{"formula": "Cs2Sn2W3O12 (cesium tin tungsten oxide)", "sg": "P213", "xc": "r2SCAN", "cell volume per atom [Å3/atom]": 20.3}
{"formula": "Sr-Ir-Sn compound SrIr4Sn6", "sg": "I-42m", "xc": "r2SCAN", "theoretical VBM–CBM gap [eV]": 0.00}
{"formula": "CuAl2VN4 (copper aluminum vanadium nitride)", "sg": "Pmn21", "xc": "r2SCAN", "bulk elastic modulus [GPa]": 195}
{"formula": "HfZrN2 (hafnium zirconium nitride)", "sg": "R-3m", "case": "(10-14) facet", "xc": "r2SCAN", "specific surface energy [J/m^2]": 1.62}
{"formula": "Mg4In2N (magnesium indium nitride)", "sg": "I41/amd", "xc": "revTPSS", "formation energy from the elements [eV atom⁻¹]": -0.36}
{"formula": "Mg3Be4Te7", "sg": "P21", "xc": "r2SCAN+rVV10", "modulus of rigidity [GPa]": 24, "Young's modulus [GPa]": 62}
{"formula": "Ba3SiO", "sg": "R-3c", "case": "La on Ba's site", "xc": "a hydrogen-like model (on r2SCAN+rVV10's band mass)", "remark": "a hydrogen-like estimate", "La donor level below the conduction band minimum [eV]": 0.00, "deepest defect level measured from the nearest band edge [eV]": 0.00}
{"formula": "rock salt scandium monoxide", "xc": "r2SCAN", "ρ_calc [g/cm³]": 4.61, "decomposition energy (negative if stable) [meV atom⁻¹]": 98, "crystal binding energy relative to isolated atoms [eV atom⁻¹]": 6.55, "electronic density of states at the Fermi level N(E_F) [per eV per atom]": 0.45}
{"formula": "Sr2GeN2", "sg": "P42/mbc", "case": "(001) facet", "xc": "r2SCAN", "specific surface energy [J/m^2]": 0.52}
{"formula": "H2BPO5", "sg": "P1", "case": "(012) surface", "xc": "r2SCAN+D4", "specific surface energy [J/m^2]": 0.64}
{"formula": "BiZn2Sb3O12", "sg": "Cmm2", "xc": "HSE06", "cell volume per atom [Å3/atom]": 11.6}
{"formula": "NaCl-type strontium selenide", "xc": "r2SCAN+rVV10", "net magnetic moment μ [μB per atom]": 0.00}
{"formula": "Hf2Zr2TiC3N2", "sg": "Cm", "xc": "r2SCAN", "ρ_calc [g/cm³]": 9.06, "decomposition energy (negative if stable) [meV atom⁻¹]": 36, "crystal binding energy relative to isolated atoms [eV atom⁻¹]": 7.54, "electronic density of states at the Fermi level N(E_F) [per eV per atom]": 0.23}
{"formula": "NaLaTe2", "sg": "R-3m", "xc": "HSE06", "theoretical VBM–CBM gap [eV]": 2.01}
{"formula": "In4Te3Se", "sg": "P2/c", "xc": "r2SCAN+rVV10", "formation energy of the most stable exchange antisite pair [eV]": 1.07}
{"formula": "tri-alpha-PbO2-type zinc tantalate", "xc": "r2SCAN", "ρ_calc [g/cm³]": 8.49, "decomposition energy (negative if stable) [meV atom⁻¹]": -17, "crystal binding energy relative to isolated atoms [eV atom⁻¹]": 6.62}
{"formula": "Ca3Mg21Ti4O32", "sg": "Cmmm", "xc": "HSE06", "theoretical VBM–CBM gap [eV]": 5.46}
{"formula": "MgZn2N2", "sg": "P-3m1", "xc": "HSE06", "formation energy of the most stable exchange antisite pair [eV]": 0.87}
{"formula": "TlAuS2 (thallium gold sulfide)", "sg": "Imma", "xc": "HSE06", "formation energy from the elements [eV atom⁻¹]": -0.11}
{"formula": "OsTeS", "sg": "Pbca", "xc": "r2SCAN+rVV10", "modulus of rigidity [GPa]": 108, "Young's modulus [GPa]": 265}
{"formula": "Sc(SH)S", "sg": "I41md", "xc": "HSEsol", "theoretical minimum direct energy gap [eV]": 2.85, "ρ_calc [g/cm³]": 2.39, "decomposition energy (negative if stable) [meV atom⁻¹]": 67}
{"formula": "orthorhombic perovskite SrRhO3", "case": "(100) facet", "xc": "RPBE", "RPBE adsorption energy of Cl [eV]": -0.22}
{"formula": "La2AlO3N", "sg": "I4mm", "xc": "G₀W₀@r2SCAN", "theoretical G0W0 band gap [eV]": 2.46}
{"formula": "Zr5PdGe2 (zirconium palladium germanide)", "sg": "Cmcm", "case": "(312) facet", "xc": "r2SCAN", "specific surface energy [J/m^2]": 1.71}
{"formula": "Ag2CdO(CO3)", "sg": "Pmma", "case": "(111) facet", "xc": "r2SCAN+rVV10", "remark": "perhaps lowered by a distortion", "specific surface energy [J/m^2]": 0.66}
{"formula": "Lu2MgHfAs4 (lutetium magnesium hafnium arsenide)", "sg": "I4/mmm", "xc": "r2SCAN", "bulk elastic modulus [GPa]": 87}
{"formula": "Rb2ZnSnO4 (rubidium zinc tin oxide)", "sg": "C2221", "xc": "r2SCAN", "cell volume per atom [Å3/atom]": 18.3}
{"formula": "NaCaSnON", "sg": "R3m", "xc": "r2SCAN+rVV10", "net magnetic moment μ [μB per atom]": 0.00}
{"formula": "Ba2Sc4Pt3Sb4S2", "sg": "P-4m2", "xc": "r2SCAN", "net magnetic moment μ [μB per atom]": 0.00}
{"formula": "BaZn(PO4)F", "sg": "P21/c", "xc": "r2SCAN", "ρ_calc [g/cm³]": 4.40, "decomposition energy (negative if stable) [meV atom⁻¹]": 26, "crystal binding energy relative to isolated atoms [eV atom⁻¹]": 5.19}
{"formula": "zinc aluminum telluride (ZnAl2Te4)", "sg": "I-42m", "xc": "derived from a search for surface states (r2SCAN)", "remark": "may differ on a face or cut of like energy", "semilocal E_g(surface)/E_g(bulk) [%]": 78}
{"formula": "Th5N4H8", "sg": "P-1", "case": "(001) facet", "xc": "r2SCAN", "ionisation energy [eV]": 4.29}